Relaxed structures from a DFT study of NiCl adsorbed on Ni/Si-terminated NiSi(111) precovered with 2.6 H per nm²

They can include metastable forms and reference structures, such as a clean host or a free molecule. Learned potentials proposed many of the starting structures, and made any amorphous part.

A slab (ClH3Ni43Si48), relaxed in rev-vdW-DF2 with the first 51 atoms held:
95
Lattice="12.2077 0 0 -3.6401 9.4845 0 0 0 22.5" pbc="T T F"
Si 10.925 0.632 6
Si 5.643 3.794 6
Si 0.36 6.955 6
Ni 10.224 2.833 6.214
Ni 4.942 5.995 6.214
Ni -0.341 9.156 6.214
Si 5.426 0.475 6.349
Si 0.144 3.637 6.349
Si 7.069 6.798 6.349
Si 1.746 1.488 6.425
Si 8.671 4.65 6.425
Si 3.389 7.811 6.425
Ni 3.874 2.291 6.56
Ni -1.409 5.453 6.56
Ni 5.516 8.614 6.56
Si 8.455 1.331 6.774
Si 3.172 4.492 6.774
Si -2.11 7.654 6.774
Ni 6.365 2.25 7.511
Ni 1.083 5.412 7.511
Ni 8.008 8.573 7.511
Ni -0.119 1.743 7.78
Ni 6.806 4.905 7.78
Ni 1.523 8.066 7.78
Si 9.998 2.662 8.517
Si 4.716 5.824 8.517
Si -0.567 8.985 8.517
Ni 2.372 1.702 8.731
Ni 9.297 4.863 8.731
Ni 4.015 8.025 8.731
Si 6.102 0.357 8.942
Si 4.499 2.505 8.866
Si 0.82 3.518 8.942
Si -0.783 5.667 8.866
Si 7.745 6.68 8.942
Si 6.142 8.828 8.866
Ni 8.229 1.16 9.077
Ni 2.947 4.321 9.077
Ni -2.336 7.483 9.077
Si 0.603 0.2 9.291
Si 7.528 3.361 9.291
Si 2.246 6.522 9.291
Ni 10.721 1.119 10.028
Ni 5.438 4.28 10.028
Ni 0.156 7.441 10.028
Ni 4.236 0.612 10.297
Ni -1.046 3.773 10.297
Ni 5.879 6.934 10.297
Si 2.147 1.531 11.033
Si 9.072 4.692 11.033
Si 3.789 7.854 11.033
Ni 6.702 0.573 11.257
Ni 1.437 3.736 11.254
Ni 8.343 6.893 11.295
Si 8.849 1.351 11.431
Si 3.584 4.529 11.428
Si -1.708 7.662 11.424
Si 6.815 8.712 11.426
Si 5.17 2.391 11.459
Ni 7.309 3.165 11.549
Si -0.104 5.545 11.454
Ni 0.405 0.011 11.582
Ni 2.034 6.337 11.604
Si -0.295 2.222 11.739
Si 1.339 8.542 11.748
Si 6.585 5.374 11.78
Ni 4.464 6.308 12.627
Ni -0.751 9.443 12.561
Ni 9.756 3.085 12.661
Ni 3.293 2.596 12.817
Ni -1.984 5.741 12.827
Ni 4.966 8.963 12.804
Si 1.262 3.418 13.649
Ni 7.465 8.765 13.619
Si 6.536 0.346 13.657
Ni 5.767 2.54 13.681
Ni 0.428 5.626 13.682
Si 8.2 6.506 13.68
Ni -0.398 1.781 13.886
Si 7.853 3.43 13.857
Ni 1.182 8.141 13.914
Si 4.199 4.332 14.011
Ni 6.348 5.079 13.963
Si -1.006 7.502 13.983
Si -2.625 9.467 13.952
Si 9.639 1.108 14.085
Si 2.533 6.21 14.056
Si 4.164 0.945 14.257
Si -1.127 4.045 14.286
Si 5.856 7.327 14.254
Ni 3.642 8.004 14.719
H 9.057 1.32 15.458
H 3.761 0.948 15.706
H -1.504 4.053 15.741
Cl 5.179 7.481 16.363

A slab (ClH3Ni43Si48), relaxed in rev-vdW-DF2 with the first 51 atoms held:
95
Lattice="12.2077 0 0 -3.6401 9.4845 0 0 0 22.5" pbc="T T F"
Si 10.925 0.632 6
Si 5.643 3.794 6
Si 0.36 6.955 6
Ni 10.224 2.833 6.214
Ni 4.942 5.995 6.214
Ni -0.341 9.156 6.214
Si 5.426 0.475 6.349
Si 0.144 3.637 6.349
Si 7.069 6.798 6.349
Si 1.746 1.488 6.425
Si 8.671 4.65 6.425
Si 3.389 7.811 6.425
Ni 3.874 2.291 6.56
Ni -1.409 5.453 6.56
Ni 5.516 8.614 6.56
Si 8.455 1.331 6.774
Si 3.172 4.492 6.774
Si -2.11 7.654 6.774
Ni 6.365 2.25 7.511
Ni 1.083 5.412 7.511
Ni 8.008 8.573 7.511
Ni -0.119 1.743 7.78
Ni 6.806 4.905 7.78
Ni 1.523 8.066 7.78
Si 9.998 2.662 8.517
Si 4.716 5.824 8.517
Si -0.567 8.985 8.517
Ni 2.372 1.702 8.731
Ni 9.297 4.863 8.731
Ni 4.015 8.025 8.731
Si 6.102 0.357 8.942
Si 4.499 2.505 8.866
Si 0.82 3.518 8.942
Si -0.783 5.667 8.866
Si 7.745 6.68 8.942
Si 6.142 8.828 8.866
Ni 8.229 1.16 9.077
Ni 2.947 4.321 9.077
Ni -2.336 7.483 9.077
Si 0.603 0.2 9.291
Si 7.528 3.361 9.291
Si 2.246 6.522 9.291
Ni 10.721 1.119 10.028
Ni 5.438 4.28 10.028
Ni 0.156 7.441 10.028
Ni 4.236 0.612 10.297
Ni -1.046 3.773 10.297
Ni 5.879 6.934 10.297
Si 2.147 1.531 11.033
Si 9.072 4.692 11.033
Si 3.789 7.854 11.033
Ni 6.708 0.574 11.266
Ni 1.417 3.733 11.303
Ni 8.352 6.894 11.262
Si 8.865 1.36 11.424
Si 3.577 4.513 11.435
Si -0.109 5.548 11.403
Si -1.711 7.673 11.432
Si 5.168 2.394 11.458
Si 6.828 8.709 11.457
Ni -3.242 9.482 11.546
Ni 7.311 3.175 11.583
Ni 2.047 6.334 11.595
Si 1.346 8.542 11.735
Si -0.332 2.203 11.773
Si 6.607 5.384 11.771
Ni 9.762 3.146 12.6
Ni 4.498 6.295 12.605
Ni -0.779 9.401 12.661
Ni 3.281 2.58 12.827
Ni -1.964 5.775 12.803
Ni 4.972 8.94 12.795
Ni 0.49 5.587 13.593
Si 6.561 0.362 13.674
Ni 5.738 2.522 13.686
Si 1.228 3.358 13.678
Si 8.234 6.533 13.665
Ni 7.466 8.815 13.666
Si 0.961 0.283 13.844
Ni 6.423 5.019 13.942
Ni 1.26 8.118 13.897
Si 9.494 1.196 14.016
Ni -0.573 1.894 13.954
Si 7.866 3.247 13.951
Si 4.236 4.328 14.006
Si 2.574 6.174 14.054
Si -0.918 7.417 14.052
Si 5.895 7.276 14.233
Si 4.171 0.921 14.28
Si -1.169 4.162 14.292
Ni 3.672 7.995 14.715
H -1.455 7.645 15.441
H 3.795 0.922 15.736
H -1.592 4.242 15.734
Cl 5.207 7.418 16.34

A slab (ClH3Ni43Si48), relaxed in rev-vdW-DF2 with the first 51 atoms held:
95
Lattice="12.2077 0 0 -3.6401 9.4845 0 0 0 22.5" pbc="T T F"
Si 10.925 0.632 6
Si 5.643 3.794 6
Si 0.36 6.955 6
Ni 10.224 2.833 6.214
Ni 4.942 5.995 6.214
Ni -0.341 9.156 6.214
Si 5.426 0.475 6.349
Si 0.144 3.637 6.349
Si 7.069 6.798 6.349
Si 1.746 1.488 6.425
Si 8.671 4.65 6.425
Si 3.389 7.811 6.425
Ni 3.874 2.291 6.56
Ni -1.409 5.453 6.56
Ni 5.516 8.614 6.56
Si 8.455 1.331 6.774
Si 3.172 4.492 6.774
Si -2.11 7.654 6.774
Ni 6.365 2.25 7.511
Ni 1.083 5.412 7.511
Ni 8.008 8.573 7.511
Ni -0.119 1.743 7.78
Ni 6.806 4.905 7.78
Ni 1.523 8.066 7.78
Si 9.998 2.662 8.517
Si 4.716 5.824 8.517
Si -0.567 8.985 8.517
Ni 2.372 1.702 8.731
Ni 9.297 4.863 8.731
Ni 4.015 8.025 8.731
Si 6.102 0.357 8.942
Si 4.499 2.505 8.866
Si 0.82 3.518 8.942
Si -0.783 5.667 8.866
Si 7.745 6.68 8.942
Si 6.142 8.828 8.866
Ni 8.229 1.16 9.077
Ni 2.947 4.321 9.077
Ni -2.336 7.483 9.077
Si 0.603 0.2 9.291
Si 7.528 3.361 9.291
Si 2.246 6.522 9.291
Ni 10.721 1.119 10.028
Ni 5.438 4.28 10.028
Ni 0.156 7.441 10.028
Ni 4.236 0.612 10.297
Ni -1.046 3.773 10.297
Ni 5.879 6.934 10.297
Si 2.147 1.531 11.033
Si 9.072 4.692 11.033
Si 3.789 7.854 11.033
Ni 6.702 0.563 11.247
Ni 1.424 3.736 11.283
Ni 8.357 6.894 11.272
Si 8.852 1.349 11.426
Si 3.578 4.52 11.426
Si -0.116 5.545 11.423
Si -1.706 7.693 11.418
Si 5.164 2.391 11.452
Si 6.81 8.705 11.468
Ni 0.383 0.014 11.592
Ni 7.303 3.176 11.588
Ni 2.028 6.328 11.573
Si -0.319 2.217 11.762
Si 6.608 5.386 11.778
Si 1.316 8.536 11.814
Ni 9.781 3.129 12.57
Ni 4.488 6.311 12.579
Ni -0.776 9.464 12.61
Ni 3.278 2.62 12.805
Ni -1.976 5.762 12.815
Ni 4.929 8.935 12.82
Si 6.551 0.383 13.607
Ni 0.447 5.61 13.638
Ni 5.745 2.533 13.68
Si 1.227 3.366 13.671
Si 8.197 6.541 13.667
Ni 7.401 8.782 13.683
Ni -0.497 1.799 13.924
Si 7.891 3.223 13.948
Si 2.58 6.141 13.93
Si 0.959 0.023 13.952
Si 9.517 1.203 14.029
Si 4.258 4.335 14.037
Ni 6.432 5.016 13.956
Si -1.017 7.5 13.966
Ni 1.169 8.193 14.041
Si 4.105 1.028 14.286
Si -1.152 4.076 14.271
Si 5.814 7.259 14.274
Ni 3.643 7.982 14.766
H 3.691 1.09 15.728
H -1.573 4.108 15.715
H 5.013 7.427 15.657
Cl 2.022 8.178 16.265

A slab (ClH3Ni43Si48), relaxed in rev-vdW-DF2 with the first 51 atoms held:
95
Lattice="12.2077 0 0 -3.6401 9.4845 0 0 0 22.5" pbc="T T F"
Si 10.925 0.632 6
Si 5.643 3.794 6
Si 0.36 6.955 6
Ni 10.224 2.833 6.214
Ni 4.942 5.995 6.214
Ni -0.341 9.156 6.214
Si 5.426 0.475 6.349
Si 0.144 3.637 6.349
Si 7.069 6.798 6.349
Si 1.746 1.488 6.425
Si 8.671 4.65 6.425
Si 3.389 7.811 6.425
Ni 3.874 2.291 6.56
Ni -1.409 5.453 6.56
Ni 5.516 8.614 6.56
Si 8.455 1.331 6.774
Si 3.172 4.492 6.774
Si -2.11 7.654 6.774
Ni 6.365 2.25 7.511
Ni 1.083 5.412 7.511
Ni 8.008 8.573 7.511
Ni -0.119 1.743 7.78
Ni 6.806 4.905 7.78
Ni 1.523 8.066 7.78
Si 9.998 2.662 8.517
Si 4.716 5.824 8.517
Si -0.567 8.985 8.517
Ni 2.372 1.702 8.731
Ni 9.297 4.863 8.731
Ni 4.015 8.025 8.731
Si 6.102 0.357 8.942
Si 4.499 2.505 8.866
Si 0.82 3.518 8.942
Si -0.783 5.667 8.866
Si 7.745 6.68 8.942
Si 6.142 8.828 8.866
Ni 8.229 1.16 9.077
Ni 2.947 4.321 9.077
Ni -2.336 7.483 9.077
Si 0.603 0.2 9.291
Si 7.528 3.361 9.291
Si 2.246 6.522 9.291
Ni 10.721 1.119 10.028
Ni 5.438 4.28 10.028
Ni 0.156 7.441 10.028
Ni 4.236 0.612 10.297
Ni -1.046 3.773 10.297
Ni 5.879 6.934 10.297
Si 2.147 1.531 11.033
Si 9.072 4.692 11.033
Si 3.789 7.854 11.033
Ni 6.72 0.563 11.236
Ni 1.431 3.743 11.25
Ni 8.343 6.901 11.314
Si 8.854 1.348 11.431
Si 3.583 4.517 11.43
Si -1.707 7.674 11.435
Si 6.821 8.709 11.405
Si 5.181 2.37 11.484
Ni 7.315 3.157 11.545
Si -0.111 5.557 11.452
Ni 0.407 0.013 11.584
Ni 2.029 6.343 11.584
Si -0.287 2.222 11.73
Si 6.594 5.364 11.77
Si 1.318 8.558 11.786
Ni 9.774 3.079 12.646
Ni 4.485 6.309 12.595
Ni -0.793 9.458 12.586
Ni 3.314 2.615 12.814
Ni -1.998 5.729 12.816
Ni 4.966 8.938 12.803
Si 6.581 0.224 13.644
Ni 7.434 8.74 13.602
Ni 5.81 2.497 13.697
Si 1.28 3.494 13.657
Ni 0.45 5.663 13.681
Si 8.157 6.506 13.682
Si 7.882 3.43 13.846
Ni -0.36 1.758 13.867
Si 4.205 4.375 14.026
Ni 6.353 5.053 13.951
Si 2.577 6.382 13.955
Si -1.044 7.477 13.992
Ni 1.146 8.174 13.955
Si 9.665 1.088 14.054
Si -2.696 9.237 14.202
Si 4.229 0.938 14.271
Si -1.11 4.054 14.26
Si 5.761 7.324 14.289
Ni 2.109 1.638 14.705
H 9.114 1.328 15.436
H -1.471 4.016 15.72
H 5.337 7.395 15.731
Cl 1.354 0.454 16.44

A slab (ClH3Ni43Si48), relaxed in rev-vdW-DF2 with the first 51 atoms held:
95
Lattice="12.2077 0 0 -3.6401 9.4845 0 0 0 22.5" pbc="T T F"
Si 10.925 0.632 6
Si 5.643 3.794 6
Si 0.36 6.955 6
Ni 10.224 2.833 6.214
Ni 4.942 5.995 6.214
Ni -0.341 9.156 6.214
Si 5.426 0.475 6.349
Si 0.144 3.637 6.349
Si 7.069 6.798 6.349
Si 1.746 1.488 6.425
Si 8.671 4.65 6.425
Si 3.389 7.811 6.425
Ni 3.874 2.291 6.56
Ni -1.409 5.453 6.56
Ni 5.516 8.614 6.56
Si 8.455 1.331 6.774
Si 3.172 4.492 6.774
Si -2.11 7.654 6.774
Ni 6.365 2.25 7.511
Ni 1.083 5.412 7.511
Ni 8.008 8.573 7.511
Ni -0.119 1.743 7.78
Ni 6.806 4.905 7.78
Ni 1.523 8.066 7.78
Si 9.998 2.662 8.517
Si 4.716 5.824 8.517
Si -0.567 8.985 8.517
Ni 2.372 1.702 8.731
Ni 9.297 4.863 8.731
Ni 4.015 8.025 8.731
Si 6.102 0.357 8.942
Si 4.499 2.505 8.866
Si 0.82 3.518 8.942
Si -0.783 5.667 8.866
Si 7.745 6.68 8.942
Si 6.142 8.828 8.866
Ni 8.229 1.16 9.077
Ni 2.947 4.321 9.077
Ni -2.336 7.483 9.077
Si 0.603 0.2 9.291
Si 7.528 3.361 9.291
Si 2.246 6.522 9.291
Ni 10.721 1.119 10.028
Ni 5.438 4.28 10.028
Ni 0.156 7.441 10.028
Ni 4.236 0.612 10.297
Ni -1.046 3.773 10.297
Ni 5.879 6.934 10.297
Si 2.147 1.531 11.033
Si 9.072 4.692 11.033
Si 3.789 7.854 11.033
Ni 6.703 0.573 11.221
Ni 1.434 3.745 11.256
Ni 8.362 6.883 11.256
Si 8.847 1.349 11.429
Si 3.586 4.535 11.424
Si -0.122 5.55 11.428
Si -1.706 7.692 11.423
Si 5.17 2.393 11.461
Si 6.81 8.694 11.461
Ni 0.39 0.015 11.588
Ni 7.306 3.168 11.553
Ni 2.023 6.331 11.57
Si -0.297 2.223 11.74
Si 6.578 5.388 11.805
Si 1.328 8.542 11.815
Ni 4.473 6.335 12.593
Ni -0.766 9.471 12.608
Ni 9.744 3.093 12.659
Ni 3.287 2.623 12.803
Ni -1.992 5.761 12.825
Ni 4.939 8.965 12.818
Si 6.542 0.401 13.573
Si 1.236 3.386 13.645
Ni 0.423 5.614 13.642
Si 8.173 6.567 13.638
Ni 5.772 2.575 13.691
Ni 7.419 8.793 13.666
Si 7.856 3.504 13.846
Ni -0.44 1.793 13.887
Si 2.549 6.141 13.924
Si 0.976 0.003 13.97
Si 4.221 4.344 14.034
Ni 6.349 5.136 14.01
Si -1.022 7.511 13.969
Ni 1.157 8.215 14.041
Si 9.601 1.128 14.102
Si 4.117 1.044 14.288
Si -1.143 4.056 14.286
Si 5.796 7.355 14.367
Ni 3.633 7.977 14.672
H 8.961 1.374 15.443
H 3.721 1.109 15.736
H -1.527 4.086 15.74
Cl 2.113 8.133 16.252

A slab (H3Ni42Si48), relaxed in rev-vdW-DF2 with the first 51 atoms held:
93
Lattice="12.2077 0 0 -3.6401 9.4845 0 0 0 22.5" pbc="T T F"
Si 10.925 0.632 6
Si 5.643 3.794 6
Si 0.36 6.955 6
Ni 10.224 2.833 6.214
Ni 4.942 5.995 6.214
Ni -0.341 9.156 6.214
Si 5.426 0.475 6.349
Si 0.144 3.637 6.349
Si 7.069 6.798 6.349
Si 1.746 1.488 6.425
Si 8.671 4.65 6.425
Si 3.389 7.811 6.425
Ni 3.874 2.291 6.56
Ni -1.409 5.453 6.56
Ni 5.516 8.614 6.56
Si 8.455 1.331 6.774
Si 3.172 4.492 6.774
Si -2.11 7.654 6.774
Ni 6.365 2.25 7.511
Ni 1.083 5.412 7.511
Ni 8.008 8.573 7.511
Ni -0.119 1.743 7.78
Ni 6.806 4.905 7.78
Ni 1.523 8.066 7.78
Si 9.998 2.662 8.517
Si 4.716 5.824 8.517
Si -0.567 8.985 8.517
Ni 2.372 1.702 8.731
Ni 9.297 4.863 8.731
Ni 4.015 8.025 8.731
Si 6.102 0.357 8.942
Si 4.499 2.505 8.866
Si 0.82 3.518 8.942
Si -0.783 5.667 8.866
Si 7.745 6.68 8.942
Si 6.142 8.828 8.866
Ni 8.229 1.16 9.077
Ni 2.947 4.321 9.077
Ni -2.336 7.483 9.077
Si 0.603 0.2 9.291
Si 7.528 3.361 9.291
Si 2.246 6.522 9.291
Ni 10.721 1.119 10.028
Ni 5.438 4.28 10.028
Ni 0.156 7.441 10.028
Ni 4.236 0.612 10.297
Ni -1.046 3.773 10.297
Ni 5.879 6.934 10.297
Si 2.147 1.531 11.033
Si 9.072 4.692 11.033
Si 3.789 7.854 11.033
Ni 6.716 0.576 11.245
Ni 8.364 6.884 11.219
Ni 1.411 3.728 11.289
Si 8.868 1.353 11.43
Si 3.569 4.497 11.418
Si -0.123 5.55 11.417
Si -1.71 7.68 11.429
Si 5.167 2.385 11.476
Si 6.814 8.692 11.499
Ni -3.255 9.48 11.546
Ni 7.311 3.171 11.583
Ni 2.031 6.331 11.573
Si 1.352 8.549 11.741
Si -0.338 2.204 11.779
Si 6.617 5.388 11.791
Ni 4.505 6.293 12.528
Ni 9.744 3.152 12.612
Ni -0.816 9.416 12.671
Ni 3.266 2.606 12.845
Ni -1.984 5.797 12.806
Ni 4.925 8.931 12.864
Si 6.531 0.305 13.648
Ni 0.489 5.629 13.605
Si 8.228 6.593 13.632
Ni 5.718 2.524 13.695
Si 1.209 3.39 13.677
Ni 7.419 8.855 13.715
Si 0.923 0.303 13.849
Si 2.604 6.291 13.932
Ni 1.228 8.128 13.892
Si 9.459 1.22 14.022
Ni -0.598 1.924 13.962
Si 7.839 3.256 13.958
Si 4.226 4.374 14.011
Ni 6.412 5.04 13.98
Si -0.956 7.435 14.086
Si 5.875 7.243 14.211
Si 4.158 0.922 14.283
Si -1.173 4.195 14.291
H -1.531 7.653 15.463
H 3.792 0.921 15.743
H -1.583 4.276 15.737
